Computed values

Q: What does PBEsol ΔSCF on r²SCAN+rVV10 geometries give for a surface Ir atom (bonded to 9 Ir, and to F of the adsorbate; 1.2 Å below the adsorbate-free surface's top heavy atom; one of 2 alike) beside reacted SF4 (split into F2OS (with O from the slab, on Ir) and 2 × F (on Ir)) on Ir(111) slab with a p(2×2) array of O adatoms in threefold fcc positions (¼ monolayer) (coverage 0.98 per nm²) (remark: its lab check passed, but had no case like this; other products may be lower)?
A: The core-level Ir 4f7/2 binding energy (from the Fermi level, calibrated to one measured line) is 60.84 eV and the core-level Ir 4f7/2 binding-energy shift (relative to the substrate's own line) is 0.04 eV.